First-principles data

| Formula | System | Functional | Mean Sn-Cl bond length [Å] | Mean Sn-S bond length [Å] | Mean Sn-C bond length [Å] | Shortest intermolecular H-H contact [Å] | Shortest intermolecular C-H contact [Å] | Shortest intermolecular S-C contact [Å] |
|---|---|---|---|---|---|---|---|---|
| solid Sn(C5H8NS2)(tBu)2Cl (C5H8NS2 has SMILES S=C([S-])N1CCCC1) | molecular crystal, space group P21/c, 8 formula units per primitive cell, an ordered model of a disordered crystal | rev-vdW-DF2 | 2.519 | 2.685 | 2.234 | 2.13 | 2.76 | 3.46 |